Computed values

| Formula | Symmetry | System | Method | Result |
|---|---|---|---|---|
| In | - | (001) film, about 9 Å thick | r2SCAN | work function 4.07 eV |
| CsGaS2-mC16 | C2/c | neutral S vacancy, 32-atom cell | PBE0@PBE | computed widest gap near the Fermi level 3.737 eV; computed gap between filled and empty levels 3.737 eV |
| indium(II) telluride | #160 | two-dimensional (2D) nanosheet, 2 layers | r2SCAN+D3(BJ) | ionization potential 5.22 eV |
| In4As3Sb | Pmm2 | - | LDA | volume 29.3 Å³ per atom |